When SrPb$_{2}$SnO (space group P4/mmm, tetragonal) is calculated with optPBE-vdW (remark: doubtful: the cell and its end members may not have kept one structure), the excess enthalpy over a mechanical mixture of Pm$\bar{3}$m Sr$_{3}$SnO and Pm$\bar{3}$m Pb$_{3}$SnO is -80.82 meV/atom.